Calculated properties

Task: estimate the HSE result for a (100)-oriented film of CsS3V (about 10 Å thick (on the ordered crystal's own axes), with O for the outermost S).
Answer: ionization potential (IP) 4.2 eV

Task: estimate the HSE result for GaInS2(010) surface in P2_1/m (9.2 Å film).
Answer: γ_surf 0.2 J m⁻²

Q: What does OFR2 give for N_i^0 in C5TiZr4 in R-3m (30-atom cell)?
A: The DOS near EF (about ±0.4 eV) is 0.180 states/eV per atom.

Q: What does TM give for v_In^0 (site 2 of 5) in As7Ga2In5 in R3m (42-atom cell) (remark: doubtful)?
A: The net spin magnetization integrated over the cell is 0.001 Bohr magnetons and the maximum spin magnetic moment on a single atom is 0.045 Bohr magnetons.

Task: estimate the r2SCAN+rVV10 result for a 2D slab of ClIPb in P3m1 (4 layers).
Answer: calculated minimum direct energy gap 2.853 eV

Q: What does r2SCAN+D3(BJ) give for v_S^0 (site 1 of 6) in HfPtS6Zr in P3m1 (36-atom cell, from the pure elements)?
A: The formation energy E_f is 4.6 eV.

Q: What does BEEF-vdW give for Cu2HgS2SnTe2 in Fmm2?
A: The DOS near EF (about ±0.4 eV) is 0.223 states/eV per atom.

Q: What does LDA give for AlBiO3(001) surface in Pcca (14.7 Å film)?
A: The calculated minimum direct energy gap is 2.079 eV.

Q: What does GGA-PBEsol give for a (001)-oriented film of OTi3Zn2 (about 8 Å thick (on the ordered crystal's own axes), with Cr for the outermost Ti)?
A: The ⟨dNN⟩ is 2.176 angstrom, the out-of-plane distance between the outermost atoms is 7.356 angstrom and the nearest-neighbor distance between a substituted site and the rest of the film is 2.035 angstrom.

Task: estimate the r²SCAN result for a (010) film of MnPdTe4 (about 8 Å thick ({11-20} on the underlying hexagonal axes), with Cd for the outermost Mn).
Answer: workfunction 4.5 eV

Q: What does PBEsol+DMFT give for AgCrTe2 in R-3m?
A: The calculated band gap is 0.0 eV.

Task: estimate the r2SCAN+rVV10 result for In_Sn (next to 6 S) in S2SnTe2Zr in P3m1 (1 in 8).
Answer: DOS near EF (about ±0.4 eV) 0.270 states/eV per atom

Q: What does PBEsol+DMFT give for tetragonal Heusler CoRh2Sb(100) surface (7.9 Å film)?
A: The maximum long-time d-shell magnetic moment in the paramagnetic phase is 1.901 Bohr magnetons and the largest instantaneous d-shell magnetic moment is 1.985 Bohr magnetons.

Task: estimate the r²SCAN result for v_In^0 (next to 3 Ag, 6 In, 1 Ni and 1 Pd) in Ag3In9Ni2Pd in P3m1 (45-atom cell, from the pure elements).
Answer: formation energy E_f 1.0 eV

Q: What does HSEsol give for Al_Cr in CrIr3 in Pm-3m (1 in 8)?
A: The DOS near EF (about ±0.4 eV) is 0.513 states/eV per atom, the spin polarization around the Fermi energy is 34.18 %, the net spin magnetization integrated over the cell is 9.345 Bohr magnetons and the maximum spin magnetic moment on a single atom is 2.887 Bohr magnetons.

Q: What does HSE give for CaH2PbO2Br2 in Cm?
A: The calculated largest energy gap near the Fermi level is 4.241 eV and the calculated HOMO-LUMO gap is 4.241 eV.

Q: What does TPSS give for VCoSi in Pnma?
A: The DOS near EF (about ±0.4 eV) is 0.706 states/eV per atom.

Task: estimate the HSE result for Al2GeMgO6(010) surface in C2/c (10.2 Å film).
Answer: calculated band gap 3.8 eV

Q: What does GGA-PBEsol give for Va_Ga^0 in GaNi2V in P6_3/mmc (32-atom cell, from the pure elements)?
A: The formation energy E_f is 2.8 eV.

Q: What does r²SCAN give for Pb_Ti in Al3N4Ti in I4/mmm (12.5% Pb)?
A: The cell parameter a is 4.136 angstrom, the lattice parameter c is 8.288 angstrom, the mean dopant-site bond length (CN = 6) is 2.173 angstrom and the change in average atomic volume is 2.185 %.

Q: What does r2SCAN+SOC give for v_Sn^0 (next to 2 Ca, 2 Mg and 8 Sn) in CaMgSn6 in P4/mmm (32-atom cell)?
A: The DOS near EF (about ±0.4 eV) is 0.445 states/eV per atom.

Q: What does optB88-vdW give for Mo2NbW(100) surface in Immm (9.5 Å film)?
A: The DOS near EF (about ±0.2 eV) is 0.998 states/eV per atom.

Task: estimate the r2SCAN+D3(BJ) result for Hg substituting for Cd in stannite Cu2CdGeSe4 in I-42m (1 in 5) (remark: doubtful: it includes the strain energy of another functional's geometry).
Answer: ΔE_sub 0.9 eV

Q: What does BLYP give for CaGe6Ni4 in I-42m (remark: doubtful: it includes the strain energy of another functional's geometry)?
A: The enthalpy of formation is -0.1 eV/atom.